We ran PET-OMat-S (machine-learned potential) on AgGa₄InS₄Se₄ (P4̄2m, #111) and found that its heat of formation is -0.55 eV per atom.